Calculated properties

1. alpha-quartz SiO2, O vacancy, net spin 0 μB at charge +2 and 1 μB at charge +1: HISS + one-dimensional multiphonon theory with HSE06 coupling (remark: one charge is never the lowest (negative U); the carrier changes its orbital on the way; one vibration describes it poorly; from an extrapolated curve; other routes probably dominate; such values missed their lab check badly, and real capture can be far faster) direct multiphonon capture cross-section at 300 K (electron capture at charge +2) 5.4e-15 cm²
2. β-Si3N4, N vacancy, on the N site with 3 Si neighbours at a mean 1.74 Å, net spin 1 μB at charge -2 and 0 μB at charge -3: HSE06 + one-dimensional multiphonon theory (remark: the repulsion is overstated; such values missed their lab check badly, and real capture can be far faster) direct multiphonon capture cross-section at 300 K (electron capture at charge -2) 8.7e-22 cm², direct multiphonon capture cross-section at 150 K (electron capture at charge -2) 1.7e-23 cm², direct multiphonon capture cross-section at 450 K (electron capture at charge -2) 6.3e-21 cm², direct multiphonon capture coefficient at 300 K (electron capture at charge -2) 1.2e-14 cm³/s, activation energy of the capture cross-section near 300 K (electron capture at charge -2) 0.14 eV
3. baddeleyite-type HfO2, Ti in an interstitial position, net spin 0 μB at charge 0 and 1 μB at charge -1: r²SCAN + one-dimensional multiphonon theory with HSE06 coupling (remark: the spin is unsure; a lower electronic state was found; such values missed their lab check badly, and real capture can be far faster) direct multiphonon capture cross-section at 300 K (electron capture at charge 0) 1.8e-16 cm²
4. InGaZnO4 [P2/m], complex of substitutional Li on the Zn site and the In vacancy, with its cations ordered, on the In site with 6 O neighbours at a mean 2.19 Å, net spin 2 μB at charge -2 and 1 μB at charge -3: DD-r²SCAN + one-dimensional multiphonon theory with HSE06 coupling (remark: one charge is never the lowest (negative U); the pair isn't bound at some charges; from an extrapolated curve; near or past the s-wave limit, so it only shows fast capture; such values missed their lab check badly, and real capture can be far faster) direct multiphonon capture cross-section at 300 K (hole capture at charge -3) 6.2e-16 cm²
5. 4H-SiC [P6_3mc], substitutional Hg on the Si site, on the hexagonal site of Si, net spin 3 μB at charge +1 and 2 μB at charge 0: DD-r²SCAN + one-dimensional multiphonon theory with HSE06 coupling (remark: other routes probably dominate; such values missed their lab check badly, and real capture can be far faster) direct multiphonon capture cross-section at 300 K (hole capture at charge 0) 4.1e-19 cm²
6. alpha-GaN, substitutional Li on the Ga site, net spin 1 μB at charge -1 and 0 μB at charge -2: r²SCAN + one-dimensional multiphonon theory with HSE06 coupling (remark: such values missed their lab check badly, and real capture can be far faster) direct multiphonon capture cross-section at 300 K (electron capture at charge -1) 1.9e-22 cm²
7. corundum (Al2O3), substitutional Pd on the Al site, net spin 0 μB at charge +1 and 1 μB at charge 0: DD-r²SCAN + one-dimensional multiphonon theory with HSE06 coupling (remark: such values missed their lab check badly, and real capture can be far faster) direct multiphonon capture cross-section at 300 K (hole capture at charge 0) 3.1e-24 cm²
8. diamond cubic Si [Fd-3m], substitutional Pd dopant, net spin 0 μB at charge 0 and 1 μB at charge -1: HSE06 + one-dimensional multiphonon theory (remark: the spin is unsure; the carrier changes its orbital on the way; from an extrapolated curve; such values missed their lab check badly, and real capture can be far faster) direct multiphonon capture cross-section at 300 K (electron capture at charge 0) 4.7e-17 cm², direct multiphonon capture cross-section at 150 K (electron capture at charge 0) 4.5e-17 cm², direct multiphonon capture cross-section at 450 K (electron capture at charge 0) 4.2e-17 cm², direct multiphonon capture coefficient at 300 K (electron capture at charge 0) 9.7e-10 cm³/s, activation energy of the capture cross-section near 300 K (electron capture at charge 0) 0.00 eV